Calculated properties

According to rev-vdW-DF2, a neutral Te-on-Ti antisite defect (Te_Ti) in MoTe4Ti in P-6m2 (24-site supercell, all Δμ = 0 relative to the elemental phases) has a defect formation energy of 2.94 eV.
At the r2SCAN level, a (110) slab of Al5Ir4Rh in P4/mmm (d_slab = 4.2 Å) shows a surface energy of 2.34 J/m2.
According to HSE12, Ag2CaPd2Sr in Imm2 has a volume of 21.5 Å³/atom.
According to r2SCAN+SOC, Pb at the Hf position (Pb_Hf) in HfN6NbTi4 in P4mm (1 out of 4) (remark: doubtful: it includes the strain energy of another functional's geometry) has a substitution energy of 6.98 eV.